{"formula": "RbC8", "sg": "Fddd", "xc": "PBE+D3", "longitudinal speed of sound [km/s]": 8.81, "transverse speed of sound [km/s]": 5.28, "Debye temperature [K]": 343, "experimental value": "Debye temperature = 361.9 K (calorimetric, low-temperature calorimetry)"}